Computed values

## amorphous In$_2$O$_3$, In atom (bonded to 5 O at 2.02 to 2.19 Å), defect-free, melt-quenched sample 4
LAK on r²SCAN geometries results
remark: such values missed their lab check, which had only other elements; a learned potential made the glass; the sign means little, as η is near 1
¹¹⁵In nuclear quadrupole coupling constant (C_Q): -185 MHz

## amorphous In-Ga oxide (In:Ga = 3:1), In atom (bonded to 6 O; 3.79 Å from the defect) at interstitial H (charge +1; as a hydroxyl; nearest metals In at 2.4 Å, Ga at 2.7 Å, In at 2.7 Å, In at 2.8 Å and In at 2.9 Å)
r2SCAN results
remark: such values missed their lab check, which had only other elements; a learned potential made the glass
¹¹⁵In nuclear quadrupole coupling constant (C_Q): 151 MHz
EFG tensor asymmetry: 0.77